First-principles data

According to DFT-PBEsol, the (1 1 0) surface of GaZn2Sc3 (space group P4/mmm, no. 123) (4.7 Å thick film) has a surface formation energy of 1.46 J m⁻².
According to MACE-MPA-0 (machine-learned potential), RbICl (space group Cmcm, no. 63) has an average volume per atom of 48.9 Å3/atom.
According to DFT-HSE06, Vac_Zn× (site 5 of 7) in Zn7CdS6Se2 (space group P1, no. 1) (32-atom supercell, elemental reference states) (remark: doubtful: it includes the strain energy of another functional's geometry) has a formation energy of 4.17 eV.
At the DFT-PBEsol level, Sn3Pb3Te5Se (space group C2/m, no. 12) shows a ΔHf of -0.35 eV atom⁻¹.